First-principles data

Formula  Symmetry  Case  Functional  Remark  Workfunction [eV]
B<sub>2</sub>Ru  -  (110) film, about 7 Å thick, with P for the outermost B  vdW-DF-C09  -  5.10
rhombohedral Ga<sub>3</sub>Rh<sub>4</sub>Sc(10-10) surface  R-3m  6.2 Å film  HSEsol  -  4.23
orthorhombic AuCaIn(100) surface  Pnma  7.3 Å film  HSE06 hybrid DFT  -  2.80
tetragonal LuPb<sub>2</sub>(101) surface  I4/mmm  3.6 Å film  r2SCAN+rVV10+SOC  -  4.15
rhombohedral CN<sub>3</sub>Nb<sub>3</sub>Ti(11-20) surface  R3m  7.7 Å film  r2SCAN meta-GGA  -  3.51
tetragonal BaGaIr<sub>2</sub>Sn(100) surface  P4/nmm  8.9 Å film  WC  -  3.47
Sc3VRu4  P4/mmm  (110) surface, 10.9 Å film  GGA-PBEsol  -  4.14
monoclinic InIr(100) surface  C2/m  12.0 Å film  GGA-PBEsol  -  4.13
ScRhPtZn  F-43m  (110) surface, 8.8 Å film  GGA-PBEsol  -  4.29
monoclinic HfN<sub>6</sub>Sc<sub>5</sub>(010) surface  C2/m  4.7 Å film  r2SCAN+SOC  doubtful  2.63
orthorhombic AgAuSr(110) surface  Pnma  6.0 Å film  HISS  -  3.40
monoclinic BiMoTi<sub>4</sub>(110) surface  C2/m  12.9 Å film  HSEsol  -  3.95